DFT results

mBEEF run on Cu3InSn3Bi in Pmm2, at 4.5 GPa finished: theoretical VBM–CBM gap = 0.00 eV
GGA-PBEsol run on Mg6S2SeTe3 in P3m1, No. 156 finished: theoretical direct band gap = 1.452 eV
HSE run on HfSnPt2S8 (hafnium tin platinum sulfide) in P2/m, No. 10, -1% biaxial strain in the (001) plane finished: theoretical VBM–CBM gap = 0.62 eV
r²SCAN run on Hf3V2C3N2 in I4/mmm, No. 139 (remark: without LO-TO splitting) finished: maximum zone-center phonon frequency (no LO-TO splitting) = 720 cm⁻¹
rev-vdW-DF2 run on Pt3SSe2Te3 in P3m1, No. 156 finished: cell volume per atom = 22.3 Å3/atom
PBEsol+D3(BJ) run on Sr3SiH2 in Cmcm, No. 63 (remark: doubtful: it includes the strain energy of another functional's geometry) finished: E_form = -0.47 eV atom⁻¹
N12 run on potassium hydrogen difluoride in C2/m, No. 12, on the lattice of TlHF2 finished: GH = 6.71 GPa, polycrystalline Young's modulus (Hill) = 16.29 GPa, polycrystalline Poisson's ratio ν (Hill average) = 0.213, vL (polycrystal) = 3.336 km/s, polycrystalline transverse sound velocity = 2.014 km/s
GGA-PBEsol run on rhombohedral potassium niobate in R3m, No. 160, -1.5% biaxial strain in the (11-20) plane finished: strain energy per atom = 4.730 meV per atom, ⟨σ∥⟩ (tension positive) = -3.978 GPa